Computed values

| Compound | Space group | Functional | Remark | Calculated band gap [eV] | observed |
|---|---|---|---|---|---|
| Si6V5W5 | Cm | r2SCAN | - | 0.00 | - |
| NaHoSe2 | R-3m | HSE06 | 4f levels left out | 2.63 | - |
| MoBO3 | P63/mmc | HSE06 | - | 2.84 | - |
| LaO9Ta3 | Pmmm | HSE06 | - | 4.07 | LaO9Ta3 (perovskite): band gap = 3.87 eV |